| compound | symmetry | system | method | average DOS within approximately ±0.4 eV of the Fermi level [states/eV per atom] |
|---|---|---|---|---|
| NbMo2Si6 | C222 | - | DFT-r2SCAN | 0.256 |
| TcBr₃ | Pmmn | neutral missing Tc atom, 32-atom cell | MGGAC | 0.943 |
| Ga₄CoRuSc₃ | P3 | - | BEEF-vdW | 0.571 |
| MoTa₅N₆ | P31m | neutral missing Ta atom (6-fold site), 36-atom cell | DFT-HSE06 | 0.141 |